Calculated properties

Task: estimate the r2SCAN+rVV10 result for BaDyCuTe3 (No. 63).
Answer: volume 31 Å³/atom

Q: What does r2SCAN meta-GGA give for Sc2Ir3Ge (No. 194)?
A: The volume is 16 Å³/atom.

Task: estimate the r2SCAN meta-GGA result for CaThN2 (No. 141).
Answer: energy of formation -1.6 eV/atom

Task: estimate the r2SCAN meta-GGA result for maricite-type AgMgVO4.
Answer: energy of formation -2.2 eV/atom

Q: What does r2SCAN hyperfine tensor give for the ClV⁺ center in 3C-SiC with one side and one back Sn atom under (0, +2, −2)% strain?
A: The dipolar coupling b of ¹³C at C1 is 18.9 MHz.

Task: estimate the HSE06 hybrid DFT result for KYO2 (No. 166).
Answer: calculated band gap 5.6 eV

Task: estimate the r2SCAN meta-GGA result for CuPN2 (R-3m).
Answer: bulk modulus 247 GPa

Q: What does DD-r2SCANH with spin-orbit coupling give for NaTaO2 (P63/mmc)?
A: The excess of the least direct gap over the band gap by DD-r2SCANH is 0.09 eV.

Task: estimate the r2SCAN meta-GGA result for Ca5Pd2Ge (No. 69).
Answer: density 3.77 g/cm³, cohesive energy 3.39 eV/atom and states at Fermi level 0.702 per eV per atom

Task: estimate the r2SCAN+rVV10 result for antiperovskite La3SnC.
Answer: net moment 0.0 μB/atom

Task: estimate the r2SCAN+rVV10 result for YFeRhSi2 (No. 119).
Answer: volume 15 Å³/atom

Task: estimate the RPBE result for the (001) surface of La2Pt2InPbGe2 (Immm).
Answer: adsorption energy of H by RPBE -0.06 eV, adsorption energy of CH3 by RPBE 0.84 eV and adsorption energy of H less that of CH3 by RPBE -0.90 eV